Simulation summary

CoPdCu2N [P4/mmm, #123], under biaxial strain of -4.5% in the (001) plane / r2SCAN (remark: doubtful) / DOS within ~0.2 eV of E_F: 0.409 states/eV per atom / spin polarisation of the electronic states near the Fermi level: -68.65 % / mean in-plane stress (negative in compression): -15.24 GPa